Computed values

r2SCAN+rVV10 run on tetragonal (P4mm) PbTiO3(001) sandwiched between short-circuited Al(001) electrodes, 16 cation planes thick, ending in TiO2 below and PbO above, fcc Al strained to fit the film, abrupt single-domain model (remark: not checked against measurements; carriers spilled into the film in r2SCAN+rVV10, so barriers and fields reflect a pinned band edge, not the interface; an electrode reconstructed; sensitive to the k-mesh; such voltages were far off in lab checks, mostly with the wrong sign) finished: built-in potential Vbi (n-type Schottky barrier at the top electrode minus that at the bottom, at D = 0) = 0.68 V